Nb2NiOs5 (Pmmn, no. 59) | DFT (r2SCAN) | theoretical Eg 0.00 eV